Simulation summary

- monoclinic Cu5 Ni3 Pt2 in C2/m: WC (remark: doubtful) electronic density of states near the Fermi level (within about 0.2 eV) 0.665 states/eV per atom
- NbTa3Si4 in Pmmm: DFT-LDA electronic density of states near the Fermi level (within about 0.2 eV) 0.418 states/eV per atom
- Zr5Al2C3 in R-3m, -4.5% biaxial strain in the (0001) plane, other dimensions held: vdW-DF-cx electronic density of states near the Fermi level (within about 0.2 eV) 0.379 states/eV per atom
- trigonal Nb2 S3 Se1 in P3m1: rev-vdW-DF2 electronic density of states near the Fermi level (within about 0.2 eV) 0.901 states/eV per atom